formula, symmetry, system, theory, remark, local spin population from Voronoi analysis [electrons]
diamond cubic Si, Fd-3m, "Co on Si's site, charge -1, spin 1, about Cs symmetry, nucleus: Si with 1 Co at 2.33 Å and 3 Si at 2.34 to 2.37 Å, 2.33 Å from the atom with the most spin", PBEsol on HSE06 geometries, -, 0.038
4H-carborundum, -, "Co_i, 4H polytype, charge +1, spin 1, about C3v symmetry, nucleus: Si with 4 C at 1.88 to 1.90 Å, 3.78 Å from the atom with the most spin, mean of 3 alike", PBEsol on HSE06 geometries, -, 0.013
baddeleyite-type hafnium dioxide, -, "Co_Hf, charge +1, spin 1, about C1 symmetry, nucleus: Co with 6 O at 1.83 to 2.06 Å, part of the defect and with the most spin", DD-PBE0 on HSE06 geometries, "a lower, rearranged state exists; the ground state is unsure", 1.195
beta-trisilicon tetranitride, -, "V_N-P_Si complex, charge +1, spin 1/2, on the N site with 3 Si at a mean 1.74 Å, about C1 symmetry, nucleus: Si with 4 N at 1.73 Å, 5.89 Å from the atom with the most spin", PBEsol on HSE06 geometries, this charge is never the stable one, 0.008